First-principles data

Within optB88-vdW//rev-vdW-DF2, adsorbed CH3OH on Ru(0001) with preadsorbed CH2CHCHCH2 at 2.0 per nm² (supercell area of 1.02 nm²) (remark: the same calculation in rev-vdW-DF2 missed its lab check on clean surfaces; it binds differently on the clean surface) is found to have an adsorption energy difference from the bare surface (positive if weaker) of 0.16 eV. Within r2SCAN+rVV10//rev-vdW-DF2, CH3O* on Mo(321) with C5H5 preadsorbed at 2.4 nm⁻² (supercell area of 1.67 nm²) (remark: the same calculation in rev-vdW-DF2 missed its lab check on clean surfaces; the layer has a lower arrangement that the search missed; the clean surface's cell may differ in width) is found to have an adsorption energy difference from the bare surface (positive if weaker) of 0.38 eV. Within rev-vdW-DF2, CH2OH coadsorbed with EtCp on Rh(211) (EtCp preadsorbed at 1.7 nm⁻²) (supercell area of 1.78 nm²) (remark: this method missed its lab check on clean surfaces; the clean surface's cell may differ in width) is found to have an adsorption energy difference from the bare surface (positive if weaker) of 0.08 eV. Within optB88-vdW//rev-vdW-DF2, Ir(hfac)(CO)2 adsorbed on Ir(211) precovered with 1.1 hfac per nm² (1.82 nm² cell, hfac: hexafluoroacetylacetonate) (remark: the same calculation in rev-vdW-DF2 missed its lab check on clean surfaces; an adsorbed state may be short-lived) is found to have an adsorption energy difference from the bare surface (positive if weaker) of 0.13 eV.